First-principles data

## gas-phase reaction AlH(CH3)2 + HCl → AlH(CH3)Cl + CH4
PW6B95-D3(BJ)//ωB97X-D3(BJ) results
reaction enthalpy ΔHr (298 K): -173.0 kJ mol⁻¹

## gas-phase addition of N2H4 to RuO4 to form RuO3(NH2NH)(OH)
PBE0-D3(BJ)//ωB97X-D3(BJ) results
remark: not checked against measurements; a species has a lower, rearranged form
reaction enthalpy ΔHr (298 K): -4.9 kJ mol⁻¹

## the gas-phase reaction CHCCHCCCHCHO → CHCCHCCCH + HCO
r²SCAN-D4//PBE0-D3(BJ) results
remark: not checked against measurements
heat of reaction, ΔH, at 298 K: 323.7 kJ mol⁻¹

## gas-phase reaction SiH3I → SiH3 + I
ωB97M-V//PBE0-D3(BJ) results
remark: not checked against measurements
heat of reaction, ΔH, at 298 K: 300.9 kJ mol⁻¹